Computed values

When TaRu3P2 (Pmc21) is calculated with DFT-r2SCAN, the perceptual lightness L* is 79, the CIELAB a* is -1, the color parameter b* is 2 and the C* value in CIELAB color space is 3. We ran DFT-r2SCAN on ZrNi3Zn9 (No. 12) and found that its perceptual lightness L* is 78, its CIELAB a* is 2, its color parameter b* is 2 and its C* value in CIELAB color space is 3. When Pt2GaSn (No. 62) is calculated with DFT-r2SCAN, the perceptual lightness L* is 78, the CIELAB a* is 1, the color parameter b* is 4 and the C* value in CIELAB color space is 5. We ran DFT-r2SCAN on NiZnP (F-43m) and found that its perceptual lightness L* is 65, its CIELAB a* is -4, its color parameter b* is -4 and its C* value in CIELAB color space is 5. We ran DFT-r2SCAN on Ba2Zn3AlSn4 (No. 115) and found that its perceptual lightness L* is 79, its CIELAB a* is 1, its color parameter b* is -4 and its C* value in CIELAB color space is 4. When YGa2Al (No. 123) is calculated with DFT-r2SCAN, the perceptual lightness L* is 87, the CIELAB a* is -2, the color parameter b* is 0.00 and the C* value in CIELAB color space is 2. We ran DFT-r2SCAN on Zr2Cu2Si3 (No. 63) and found that its perceptual lightness L* is 78, its CIELAB a* is -1, its color parameter b* is 3 and its C* value in CIELAB color space is 3. We ran DFT-r2SCAN on Rh2ZnIn (No. 123) and found that its perceptual lightness L* is 78, its CIELAB a* is -1, its color parameter b* is 2 and its C* value in CIELAB color space is 2. When CaAg4Sn12 (No. 204) is calculated with DFT-r2SCAN, the perceptual lightness L* is 88, the CIELAB a* is 1, the color parameter b* is 3 and the C* value in CIELAB color space is 3. We ran DFT-r2SCAN on BaMg2Si (No. 129) and found that its perceptual lightness L* is 77, its CIELAB a* is -2, its color parameter b* is -2 and its C* value in CIELAB color space is 3. We ran DFT-r2SCAN on Rh5AgZn6 (Immm) and found that its perceptual lightness L* is 79, its CIELAB a* is -1, its color parameter b* is 2 and its C* value in CIELAB color space is 3. When Y2AuO4 (I4/mmm) is calculated with DFT-r2SCAN, the perceptual lightness L* is 44, the CIELAB a* is 50, the color parameter b* is 13 and the C* value in CIELAB color space is 52.